Simulation summary

CoBe (space group Pm-3m)
functional: r²SCAN
remark: the magnetic order is undecided
maximum atomic magnetic moment μ_max: 0.51 Bohr magnetons
saturation magnetisation μ_0M_s: 0.31 T
absolute DOS spin polarization at EF: 64 %
energetic preference for ferromagnetism over the lowest-lying alternative ordering: 3 meV per magnetic atom

BaCoWO6 (space group P312), transition: Néel
functional: r2SCAN+U fit to orders
MFA antiferromagnetic transition temperature T_N by energy-mapping analysis: 9 K
Weiss constant from a fit to ordered spin states: 0.0 K
width of the magnon spectrum from mapping the energies of magnetic orders onto a spin model: 7 meV
magnon speed from a fit to the energies of magnetic configurations: 2.0 km/s

HfPd4Sn2Tm (space group R-3m, rhombohedral)
functional: GGA-PBE
bulk modulus B0: 121 GPa

Cd2CoO4 (space group Fddd, orthorhombic), start: r²SCAN
functional: spin-polarised G₀W₀@r2SCAN (with PBE+U's spin-orbit coupling added)
G0W0 quasiparticle band gap including spin-orbit coupling (r2SCAN starting point): 1.65 eV
conduction band edge spin splitting (r2SCAN+G0W0 with SOC): 0.00 eV
onset of unoccupied d states measured from the conduction band bottom (G0W0+SOC, r2SCAN starting point): 0.00 eV

Au3C6InN6 (space group P-31m, trigonal)
functional: r2SCANh
atomic volume: 20.0 Å³/atom

KO5TiV (space group P2_1/c, monoclinic)
functional: r2SCAN+rVV10
shear modulus G: 41 GPa
Young's modulus (Y): 105 GPa

FeMnSe3Tl (space group C222_1, orthorhombic)
functional: r²SCAN
atomic volume: 26.7 Å³/atom

Au4CaPt (space group P6_3mc, hexagonal)
functional: r²SCAN
atomic volume: 19.3 Å³/atom

CsKO (space group R-3m, rhombohedral)
functional: rev-vdW-DF2
atomic volume: 28.0 Å³/atom

Cl6CsKV2 (space group Pmmn, orthorhombic)
functional: r2SCAN+rVV10
enthalpy of formation: -2.05 eV atom⁻¹

O8Rh2SbTa (space group Imm2, orthorhombic)
functional: r²SCAN
atomic volume: 11.1 Å³/atom

InNaSnZn2 (space group P4/nmm, tetragonal)
functional: r²SCAN
atomic volume: 22.9 Å³/atom

Br2Mn (space group Cm, monoclinic)
functional: r2SCAN+rVV10
theoretical density: 4.38 g/cm³
signed distance to the hull of all other phases (positive above): 48 meV atom⁻¹
cohesive energy: 3.31 eV atom⁻¹
experiment: Br2Mn (CdI2 type, P-3m1): density = 4.385 g/cm³ (298 K, pycnometry in toluene); Br2Mn (P-3m1): cohesive energy = 3.09 eV per atom (heats of formation)

As4CaNi4 (space group P4/mmm, tetragonal)
functional: r2SCAN+rVV10
atomic volume: 17.2 Å³/atom

LiNaO4Y2 (space group Pmma, orthorhombic)
functional: r²SCAN
theoretical density: 4.30 g/cm³
cohesive energy: 5.87 eV atom⁻¹

Cl6HfIn2 (space group Fm-3m, cubic), start: r²SCAN
functional: G₀W₀@r2SCAN
min. Eg^dir (G0W0, r2SCAN start): 5.46 eV
difference between the direct and fundamental band gaps (G0W0 from r2SCAN): 0.00 eV